First-principles data

Crystal  Symmetry  Case  Theory  Remark  Result
O vacancy plus F close to the interface between monoclinic-phase HfO<sub>2</sub>(001) and amorphous SiO<sub>2</sub>  -  within monoclinic HfO<sub>2</sub>, 1.5 Å away from interface no. 1  r²SCAN  one site in one model; a lower state of another sort isn't counted; not checked against measurements  binding energy (positive if bound) relative to interstitial F 3.4 Å into the monoclinic HfO2 (Fermi level at the VBM of monoclinic HfO2) 4.44 eV; binding energy (positive if bound) relative to interstitial F 3.4 Å into the monoclinic HfO2 (Fermi level at mid-gap of monoclinic HfO2) 4.44 eV
amorphous SiO2 with 4.1 OH per nm²  -  band of the bend of OH bonded to Hf and Si (mixed with the Si-O stretch of O bonded to Hf and Si; one mode per cell) at the reacting site after the step O-H* + O-Hf(OH)3* → (O)2Hf(OH)2* + H2O (earlier: HfCl4 binds at O-H and loses Cl as HCl, then H2O replaces the grafted group's Cl with OH, releasing HCl (three times)), 1.5 nm² cell  r2SCAN+rVV10  one small patch, and a learned potential made the glass; the product may have lower forms  assigned motion's contribution to the vibrational band 51 %
wurtzite GaN  P63mc  Sc on Ga's site next to a vacancy of Ga, charge -3, atom: Sc with 4 N at 1.93 to 2.18 Å, part of the defect  r²SCAN  -  ground-state partial charge on scandium from Bader analysis 1.85 e
product complex of the gas-phase protolysis MnCp2 + HCl → MnCpCl + CpH  -  sextet  r2SCAN-D4//ωB97X-D3(BJ)  not checked against measurements; a ground state's spin is unsure  H<sub>rel</sub> (298 K, separated reactants as zero) -90.4 kJ/mol